Computed values

| Formula | Case | Theory | Remark | ⟨q<sub>Bader</sub>⟩ before modification, surface In sites taking up 1 added F [e] | Final-state mean Bader charge of surface indium bonded to 1 added F [e] | pre-modification average In–O back-bond distance (bonds that remain unbroken) at surface In sites that bind 1 added F [Å] | Mean bond distance from surface In carrying 1 added F to its back-bonded O neighbors, intact bonds, after modification [Å] |
|---|---|---|---|---|---|---|---|
| initially bare amorphous InGaZnO4, after replacing 7.7 O per nm² by 2 F each | 1.16 nm² cell | r2SCAN+rVV10 | a rebuilt layer, which a real surface needn't reach; one patch of a glass that a learned potential made | 1.92 | 1.98 | 2.123 | 2.090 |